Computed values

According to r²SCAN ΔSCF, a boron atom occupying a silicon lattice site next to a gallium atom occupying a silicon lattice site in 4H-SiC (4H polytype, charge 0, on the Si site with 4 C at 1.89 to 1.90 Å, atom: B with 4 C at 1.63 to 2.10 Å, part of the defect) (remark: such values missed their lab check, which had only other elements) has a B 1s core-level binding energy shift relative to substitutional B on the Si site in charge state -1 of 0.57 eV, a B 1s BE shift due to initial-state effects, relative to the B-on-Si defect at q = -1 of 0.64 eV and a B 1s XPS shift due to final-state effects (referenced to boron substituting for silicon in the -1 charge state) of -0.07 eV. According to HSE06 ΔSCF on r²SCAN geometries, boron on the nitrogen site next to a silicon atom occupying a boron lattice site in hexagonal BN (at the measured lattice, charge +1, atom: B with 2 B at 1.57 Å and 1 Si at 1.85 Å, part of the defect) (remark: such values missed their lab check, which had only other elements) has a B 1s binding energy shift with respect to the pristine bulk of -2.25 eV.